decomposition of surface-bound HCHO to surface-bound CH₂ and oxygen adatom on Mo(111) by rev-vdW-DF2 (remark: this method missed its lab check) => forward barrier Ea,fwd, referenced to the adsorbed reactant 0.59 eV, ETS relative to the gas-phase reactant -1.61 eV
the reaction CH2C(O)CH2O* → CH2C(O)CHO* + H* on Cu(111) by optB88-vdW//rev-vdW-DF2 (remark: the same calculation in rev-vdW-DF2 missed its lab check) => forward barrier Ea,fwd, referenced to the adsorbed reactant 1.09 eV